Simulation summary

Compound  Space group  Method  Lowest Γ-point phonon frequency excluding acoustic modes (imaginary reported as negative) [cm-1]
Ca₂Ag₃Au intermetallic  R3̄m  PET-OMat-S (machine-learned potential)  41.89